Simulation summary

Within DFT (r2SCAN), Zr2CrPt in P4/mmm, #123 is found to have a log-log slope of magnetic moment versus volume of 5.12 and a bulk modulus B of 138 GPa.

Zr6FeZn5 in Immm, #71 was studied in DFT (r2SCAN), where its log-log slope of magnetic moment versus volume equals 2.93 and its bulk modulus B equals 111 GPa.

La3Co4Al4 in I-43m, #217 was studied in DFT (r2SCAN), where its log-log slope of magnetic moment versus volume equals 4.84 and its bulk modulus B equals 65.1 GPa.

Within DFT (r2SCAN), MgMnZn6 in Pmm2, #25 is found to have a log-log slope of magnetic moment versus volume of 0.45 and a bulk modulus B of 76.4 GPa.

Within DFT (r2SCAN), YTi6Ge4 in R-3m, #166 is found to have a log-log slope of magnetic moment versus volume of 1.74 and a bulk modulus B of 115 GPa.

Mn4Fe2Ga3 in P-3m1, #164 was studied in DFT (r2SCAN), where its log-log slope of magnetic moment versus volume equals 0.76 and its bulk modulus B equals 99.3 GPa.

Within DFT (r2SCAN), SrCoNiAs2 in I-4m2, #119 is found to have a log-log slope of magnetic moment versus volume of 0.29 and a bulk modulus B of 68.6 GPa.

V4SbTe8 in F-43m was studied in r²SCAN+rVV10, where its log-log slope of magnetic moment versus volume equals 0.44 and its bulk modulus B equals 46.1 GPa.

Within DFT (r2SCAN), Y5Ge2O12 in C2/m, #12 is found to have a log-log slope of magnetic moment versus volume of 0.14 and a bulk modulus B of 166 GPa.

Ni4AgIn in F-43m, #216 was studied in DFT (r2SCAN), where its log-log slope of magnetic moment versus volume equals 4.95 and its bulk modulus B equals 156 GPa.

Within DFT (r2SCAN), Mg2Co5InB2 in P4/mbm, #127 is found to have a log-log slope of magnetic moment versus volume of 3.72 and a bulk modulus B of 148 GPa.

LaMnFeP2 in I-4m2 was studied in DFT (r2SCAN), where its log-log slope of magnetic moment versus volume equals 1.18 and its bulk modulus B equals 78.0 GPa.

Sr5Zn2 in C2/c, #15 was studied in DFT (r2SCAN), where its log-log slope of magnetic moment versus volume equals -1.17 and its bulk modulus B equals 16.5 GPa.

Within DFT (r2SCAN), V6CrGa in Pm-3, #200 is found to have a log-log slope of magnetic moment versus volume of 5.59 and a bulk modulus B of 170 GPa.

Within DFT (r2SCAN), Ti2Ni9Al in P4/mmm, #123 is found to have a log-log slope of magnetic moment versus volume of 2.02 and a bulk modulus B of 210 GPa.

MgFe6Ge6 in P6/mmm, #191 was studied in DFT (r2SCAN), where its log-log slope of magnetic moment versus volume equals 0.90 and its bulk modulus B equals 126 GPa.

Within r²SCAN+U, MnRh2IrO8 in Cmmm is found to have a log-log slope of magnetic moment versus volume of 1.67 and a bulk modulus B of 255 GPa.

Within DFT (r2SCAN), CeIrIn in P-62m, #189 is found to have a log-log slope of magnetic moment versus volume of 9.59 and a bulk modulus B of 108 GPa.

Y5Ga2 in C2/c, #15 was studied in DFT (r2SCAN), where its log-log slope of magnetic moment versus volume equals -0.02 and its bulk modulus B equals 52.7 GPa.

Within DFT (r2SCAN), Co2Ni4Zn in C2/m, #12 is found to have a log-log slope of magnetic moment versus volume of 0.67 and a bulk modulus B of 200 GPa.

MnRhSb in F-43m was studied in DFT (r2SCAN), where its log-log slope of magnetic moment versus volume equals 0.47 and its bulk modulus B equals 121 GPa.

Within DFT (r2SCAN), Co6Ga5Al in Cmmm, #65 is found to have a log-log slope of magnetic moment versus volume of 2.86 and a bulk modulus B of 183 GPa.

Hf2RuGa3 in P63/mmc was studied in DFT (r2SCAN), where its log-log slope of magnetic moment versus volume equals 1.00 and its bulk modulus B equals 159 GPa.

Within DFT (r2SCAN), GdPtSi in I4_1md, #109 is found to have a log-log slope of magnetic moment versus volume of 0.02 and a bulk modulus B of 126 GPa.